Calculated properties

compound, theory, remark, result
ScNiGa2 on top of ZnO(0001), r²SCAN, -, interface energy -2.94 J/m²
R-3m Ti5Al2C3(0001) on Pnma BaCu2Se2(100), r2SCAN+rVV10, this method failed a lab check: work of separation, work of separation 3.12 J/m²
F-43m SiC(110) on F-43m BP(110), r2SCAN+rVV10, -, work of separation 4.86 J/m²; shortest distance across 1.68 Å; interface dipole -0.72 eV
cubic LaS(100) covered by tetragonal MnGa(001), r2SCAN+rVV10, -, work of separation 1.65 J/m²; shortest distance across 3.04 Å; contact potential 2.70 eV
La on top of GaN(0001), r2SCAN with HSE06 band edges, this method failed its lab check, electron barrier 0.28 eV; hole barrier 2.88 eV
monoclinic Te2O5(001) covered by tetragonal Nb3Si2(110), r2SCAN+rVV10, -, shortest distance across 1.63 Å; interface dipole -1.36 eV
monoclinic CuAl(001) covered by orthorhombic AuSn4(010), r2SCAN+rVV10, -, work of separation 1.93 J/m²; shortest distance across 2.62 Å; contact potential -0.22 eV
Gd on top of O-terminated diamond(111), r2SCAN with HSE06 band edges, this method failed its lab check; 4f levels left out, electron barrier 4.29 eV; hole barrier 1.01 eV
"CaTiO3/Ba0.5Pb0.5TiO3 interface, strained to SrTiO3 (001)", a dielectric-dependent hybrid + spin-orbit coupling, this method failed a lab check: barrier for electrons, electron barrier from the first layer into the second -0.387 eV
"In0.25Al0.375Ga0.375As/In0.125Al0.6875Ga0.1875As0.875P0.125 interface, strained to GaP0.5Sb0.5 (001)", HSE06 + spin-orbit coupling, -, electron barrier from the first layer into the second 0.203 eV; hole barrier from the first layer into the second 0.175 eV; computed first layer's gap 1.433 eV; computed second layer's gap 1.811 eV
La(111) on LaOBr(001) (matlockite structure), r2SCAN+rVV10 with HSE06 band edges, -, electron barrier 0.58 eV
1L WSSe (S side down)/Tl(10-10), r2SCAN+rVV10 with HSE06 band edges, "this method failed a lab check: a barrier's change between two contacts, against spectra", electron barrier 0.236 eV; hole barrier 1.694 eV
P42/mnm RuO2(110) on Amm2 BaTiO3(100), r2SCAN+rVV10, this method failed a lab check: work of separation, work of separation 1.71 J/m²
orthorhombic GdAlO3(001) covered by monoclinic TaSb2(20-1), r2SCAN+rVV10, -, shortest distance across 2.09 Å; interface dipole 0.73 eV
rhombohedral MgCN2(01-12)/trigonal La2O2Se(01-11) interface, r2SCAN+rVV10 with HSE06 band edges, -, valence offset (film less substrate) -0.95 eV; conduction offset (film less substrate) 0.81 eV
Co2P on top of InAlAs2(110), r2SCAN with HSE06 band edges, this method failed its lab check, electron barrier 0.23 eV; hole barrier 1.13 eV